Computed values

formula & system & method & remark & minimum energy thermochemically required for the reaction at 0 K [eV] \\
\hline
gas-phase dissociative electron attachment e⁻ + SiH3(iPr-amd) → SiH2(iPr-amd)⁻ (rearranged) + H & iPr-amd: N,N'-diisopropylacetamidinato & PBE0-D3(BJ)//ωB97X-D3(BJ) & not checked against measurements & 2.27 \\